Simulation summary

When SnLaCsI6 in P312 is calculated with r2SCAN + SOC, the r2SCAN gap with the coupling is 2.72 eV.
We ran r2SCAN meta-GGA on Ru3Ba2B5 in C2 and found that its resistivity times mean free path along worst axis is 56.2 ×10⁻¹⁶ Ω m².
When AlZn2Zr3 in Cmmm is calculated with r2SCAN meta-GGA, the interband ε2 (3 eV) is 15 and the interband ε2 (5 eV) is 7.3.
When BiAu2Na4P in Amm2 is calculated with r2SCAN meta-GGA, the volume is 24.1 Å³ per atom.
When IrNd2LiO6 in P21/c is calculated with r2SCAN shifted to the HSE06 gap, the refractive index at 589 nm (nearly perpendicular to the ab plane) is 2.25, the refractive index at 589 nm (at 9° from a) is 2.16 and the refractive index at 589 nm (along b) is 2.92.
We ran r2SCAN meta-GGA on Sn3Zr5Te in P63/mcm and found that its states at Fermi level with spin-orbit coupling is 0.32 per eV per atom.
When Sc10Ge6C in P-31m is calculated with r2SCAN meta-GGA, the mean Bader charge (Sc) is 1.49 e, the mean Bader charge (Ge) is -2.08 e and the mean Bader charge (C) is -2.42 e.
We ran r2SCAN meta-GGA on RbSi3BO8 in C2 and found that its quadrupole coupling size (B) is 0.108 MHz and its highest NQR line (B) is 0.060 MHz.